DFT results

compound & space group & case & theory & result \\
\hline
Y3Sc3Al2N8 & R3m & +1.5% uniaxial strain along [1-100], other dimensions held & PET-OMAD-S (machine-learned potential) & total energy per atom referenced to zero strain 2.854 meV atom⁻¹; σ_uniaxial (tensile > 0) 5.169 GPa \\
MAX-phase InZr2N & - & +2.25% [0001]/[1-100] shear strain & PET-OMat-S (machine-learned potential) & total energy per atom referenced to zero strain 1.938 meV atom⁻¹; shear stress σs 1.597 GPa \\